Calculated properties

ε-HfH2 [I4/mmm], dilute Ir solute by r²SCAN (remark: it replaces Hf) -> solution energy E_sol at solute saturation 4.16 eV, ΔV -0.3 Å³ per solute atom
Ge2 Hf3 [P4/mbm, tetragonal], S at infinite dilution by r²SCAN (remark: it replaces Ge) -> solution energy E_sol at solute saturation 0.90 eV, ΔV -4.3 Å³ per solute atom